- titanium orthosilicate (TiSiO4) (Cmmm, no. 65): MACE-MPA-0 (machine-learned potential) G_VRH 153.7 GPa, modulus of elasticity (Hill average) 382.3 GPa
- Ga2N3Y (Cm, no. 8): PBEsol volume 13.4 Å3/atom
- BeLa2SSb2 (P-6m2, no. 187): r2SCAN formation enthalpy -0.87 eV per atom
- HfNbO4 (Pmmn): PBE (remark: without LO-TO splitting) maximum zone-center phonon frequency (no LO-TO splitting) 661 1/cm
- AlGa2InS6 (Cm, no. 8): MACE-MPA-0 (machine-learned potential) G_VRH 27.04 GPa, modulus of elasticity (Hill average) 70.37 GPa, Voigt-Reuss-Hill Poisson ratio ν_VRH 0.301, polycrystalline longitudinal elastic wave velocity vl 5.024 km s⁻¹, vt (polycrystal) 2.680 km s⁻¹, Debye temperature from elastic constants 323.6 K
- AlAs6Ga7Sb2 (Pm, no. 6): MS2 (remark: doubtful: it includes the strain energy of another functional's geometry) formation enthalpy -0.28 eV per atom
- As3BiSe3Te3, freestanding sheet: r2SCAN formation enthalpy -0.07 eV per atom
- Al4BaSi3 (P4/mmm, no. 123): LDA (remark: doubtful: it includes the strain energy of another functional's geometry) formation enthalpy -0.14 eV per atom
- NbS2Te2W (P-6m2, no. 187), +5.4% shear strain between [11-20] and [1-100]: SCAN average DOS within approximately ±0.2 eV of the Fermi level 0.582 states/eV per atom
- Ge5N8Si (I-4, no. 82), -1.5% biaxial strain in the (100) plane: PET-OMAD-S+D3(BJ) (machine-learned potential) volume 10.7 Å3/atom
- cubic perovskite BaMoO3 (Pm-3m): CHGNet 0.3.0 (machine-learned potential) volume 14.3 Å3/atom
- B2NP (P3m1, no. 156): r2SCAN volume 8.8 Å3/atom
- InTe (P63/mmc): PBE+D3(BJ) (remark: without LO-TO splitting) maximum zone-center phonon frequency (no LO-TO splitting) 202 1/cm
- ReO3-type aluminum trifluoride, started as R32: r2SCAN calculated direct gap Eg,dir 9.375 eV [experiment: AlF3 (R-3c): band gap = 11.0 eV (approximate value)]
- Fe7Ni (Cmmm, no. 65): MACE-MPA-0 (machine-learned potential) volume 11.8 Å3/atom
- AlAs2Ga (Pmn21, no. 31): PBE a-axis length 4.056 angstrom, cell parameter along the b axis 7.024 angstrom, c lattice constant 6.676 angstrom, density 4.304 g/cc, average nearest-neighbour interatomic distance 2.484 angstrom
- FeMnNi3Pd3 (Amm2, no. 38): PET-OMat-S (machine-learned potential) volume 13.1 Å3/atom
- BiSbI6, sheet: HSE06 ionization energy 6.66 eV
- CoNiCu2 (Pmm2), -1% uniaxial strain along [100]: PBE (remark: doubtful) mean ε_trans 0.327 %
- AlGa3N5PSc2 (P3, no. 143), +4.5% biaxial strain in the (11-20) plane, other dimensions held: LDA effective mass of electrons 0.21 m_0
- MnNa2O3Rb (Pnma, no. 62): PBE+U formation enthalpy -1.72 eV per atom
- Al2GaN4Y (P3m1, no. 156): PBEsol (remark: without LO-TO splitting) maximum zone-center phonon frequency (no LO-TO splitting) 786 1/cm
- Al5InN6 (P3m1, no. 156), +3.6% shear strain between [0001] and [11-20]: PBEsol calculated energy gap 1.42 eV
- AlCu2GaO4 (Imm2, no. 44), -0.5% biaxial strain in the (001) plane: r2SCAN+D4 (remark: doubtful) hole effective mass mh* harmonically averaged over directions 2.160 m_0